DFT results

strained cells' levels (r²SCAN, without spin-orbit coupling) gives chalcopyrite CdSiAs2 an electrons' deformation potential of 7.9 eV.
strained cells' levels (r²SCAN, without spin-orbit coupling) predicts that HgMg3Te4 in R3m, #160 (temperature: 300, bands: hse06, carriers: electrons, doping: 19) has an electrons' deformation potential of 3.7 eV.
strained cells' levels (r²SCAN, without spin-orbit coupling) predicts that InKTe2 in I4/mcm, #140 has an electrons' deformation potential of 0.8 eV.
strained cells' levels (r²SCAN, without spin-orbit coupling) predicts that BiSb3Te6 in R3m, #160 (temperature: 600, bands: hse06, carriers: electrons, doping: 19) has an electrons' deformation potential of 3.1 eV.
strained cells' levels (r²SCAN, without spin-orbit coupling) gives Mo2SBr2 in Cmcm, #63 an electrons' deformation potential of 0.7 eV.
strained cells' levels (r²SCAN, without spin-orbit coupling) predicts that ZnMg2S3 in Cmc21, #36 (temperature: 600, bands: hse06, carriers: electrons, doping: 19) has an electrons' deformation potential of 4.5 eV.
strained cells' levels (r²SCAN, without spin-orbit coupling) predicts that ZnCu2GeTe2S2 in P1, #1 (temperature: 300, bands: hse06, carriers: electrons, doping: 19) has an electrons' deformation potential of 5.0 eV.
strained cells' levels (r²SCAN, without spin-orbit coupling) gives LiGaS2 in Pna21 an electrons' deformation potential of 3.4 eV.
strained cells' levels (r²SCAN, without spin-orbit coupling) gives In5CuSe4S4 in P-42m, #111 an electrons' deformation potential of 2.4 eV.
strained cells' levels (r²SCAN, without spin-orbit coupling) gives Zn2AsI in I-42d an electrons' deformation potential of 5.5 eV.
strained cells' levels (r²SCAN, without spin-orbit coupling) gives Zn4Se3S in R3m, #160 an electrons' deformation potential of 6.4 eV.
strained cells' levels (r²SCAN, without spin-orbit coupling) gives MgZn4S5 in P3m1 an electrons' deformation potential of 5.9 eV.
strained cells' levels (r²SCAN, without spin-orbit coupling) predicts that sulvanite-type TaCu3Te4 has an electrons' deformation potential of 2.1 eV.
strained cells' levels (r²SCAN, without spin-orbit coupling) predicts that La2Sr2O5 in C2/c, #15 (temperature: 600, bands: hse06, carriers: electrons, doping: 19) has an electrons' deformation potential of 3.5 eV.
strained cells' levels (r²SCAN, without spin-orbit coupling) gives chalcopyrite SnMgP2 an electrons' deformation potential of 4.1 eV.
strained cells' levels (r²SCAN, without spin-orbit coupling) gives La2PbTe4 in I-42d, #122 an electrons' deformation potential of 0.8 eV.
strained cells' levels (r²SCAN, without spin-orbit coupling) predicts that AlZnAsS in R3m, #160 has an electrons' deformation potential of 4.0 eV.
strained cells' levels (r²SCAN, without spin-orbit coupling) gives InZn3CuS5 in P1, #1 an electrons' deformation potential of 5.6 eV.
strained cells' levels (r²SCAN, without spin-orbit coupling) predicts that InRbTe2 in I4/mcm, #140 has an electrons' deformation potential of 1.0 eV.
strained cells' levels (r²SCAN, without spin-orbit coupling) gives Mg2TeSe in R3m an electrons' deformation potential of 2.4 eV.
strained cells' levels (r²SCAN, without spin-orbit coupling) gives chalcopyrite CuAlS2 in I-42d an electrons' deformation potential of 3.6 eV.
strained cells' levels (r²SCAN, without spin-orbit coupling) predicts that Cd7HgTe8 in F-43m, #216 has an electrons' deformation potential of 5.0 eV.
strained cells' levels (r²SCAN, without spin-orbit coupling) predicts that ZnBiO3 in R3, #146 has an electrons' deformation potential of 2.1 eV.
strained cells' levels (r²SCAN, without spin-orbit coupling) predicts that ZnK2O2 in Ibam, #72 has an electrons' deformation potential of 3.3 eV.
strained cells' levels (r²SCAN, without spin-orbit coupling) predicts that Zn2TeS in R3m, #160 has an electrons' deformation potential of 4.7 eV.
strained cells' levels (r²SCAN, without spin-orbit coupling) predicts that La3Au3Sb4 in I-43d has an electrons' deformation potential of 1.2 eV.
strained cells' levels (r²SCAN, without spin-orbit coupling) gives ottemannite Sn2S3 in Pnma (temperature: 300, bands: hse06, carriers: electrons, doping: 19) an electrons' deformation potential of 2.1 eV.
strained cells' levels (r²SCAN, without spin-orbit coupling) predicts that ZnMgTeSe in Pca21, #29 (temperature: 900, bands: hse06, carriers: electrons, doping: 19) has an electrons' deformation potential of 5.1 eV.
strained cells' levels (r²SCAN, without spin-orbit coupling) predicts that arsenopyrite-type FeAsTe has an electrons' deformation potential of 2.0 eV.
strained cells' levels (r²SCAN, without spin-orbit coupling) gives SbSiTe3 in R-3, #148 (temperature: 300, bands: hse06, carriers: electrons, doping: 19) an electrons' deformation potential of 4.6 eV.
strained cells' levels (r²SCAN, without spin-orbit coupling) gives pyrite-type MgSe2 an electrons' deformation potential of 0.4 eV.
strained cells' levels (r²SCAN, without spin-orbit coupling) predicts that Cd3MgTe4 in Amm2, #38 has an electrons' deformation potential of 4.7 eV.